DFT results

With PBEsol, we obtain for Ga4N3As in Pmm2, orthorhombic a V/N of 13.6 A^3/atom.
With r2SCAN, we obtain for BaZn2GaSn in Fmm2 a V/N of 23.8 A^3/atom.
Calculations on Zn2BeHgS2Se2 in P2, monoclinic with HISS yield a V/N of 20.9 A^3/atom.
Calculations on TiSi3C4 in Pmm2, orthorhombic with r2SCAN yield a V/N of 11.0 A^3/atom.